{"compound": "Tl3Ca4O9", "space_group": "C2/m", "method": "r²SCAN", "root-mean-square Fermi velocity [10⁵ m/s]": 1.22, "plasma frequency along a [eV]": 0.53, "plasma frequency along b [eV]": 0.57, "plasma frequency along c [eV]": 1.24}
{"compound": "YPt₂In", "space_group": "P6₃/mmc", "method": "r²SCAN", "root-mean-square Fermi velocity [10⁵ m/s]": 5.57, "plasma frequency along a [eV]": 5.05, "plasma frequency along b [eV]": 5.05, "plasma frequency along c [eV]": 4.29}
{"compound": "WC-type HfN", "method": "r²SCAN", "root-mean-square Fermi velocity [10⁵ m/s]": 1.85, "plasma frequency along a [eV]": 0.50, "plasma frequency along b [eV]": 0.50, "plasma frequency along c [eV]": 0.90}
{"compound": "Sc3Se", "space_group": "Cmcm", "method": "r²SCAN", "root-mean-square Fermi velocity [10⁵ m/s]": 2.33, "plasma frequency along a [eV]": 2.91, "plasma frequency along b [eV]": 0.82, "plasma frequency along c [eV]": 1.61}
{"compound": "Ni5Ge", "space_group": "Cmmm", "method": "r²SCAN", "root-mean-square Fermi velocity [10⁵ m/s]": 3.10, "plasma frequency along a [eV]": 4.04, "plasma frequency along b [eV]": 4.17, "plasma frequency along c [eV]": 4.91}
{"compound": "Cu5GaP", "space_group": "P4/mmm", "method": "r²SCAN", "root-mean-square Fermi velocity [10⁵ m/s]": 8.36, "plasma frequency along a [eV]": 6.61, "plasma frequency along b [eV]": 6.61, "plasma frequency along c [eV]": 6.13}
{"compound": "ScFeGe", "space_group": "P6̄2m", "method": "r²SCAN", "root-mean-square Fermi velocity [10⁵ m/s]": 1.06, "plasma frequency along a [eV]": 0.51, "plasma frequency along b [eV]": 0.51, "plasma frequency along c [eV]": 0.76}
{"compound": "CuBe₂", "space_group": "Fddd", "method": "r²SCAN", "root-mean-square Fermi velocity [10⁵ m/s]": 11.03}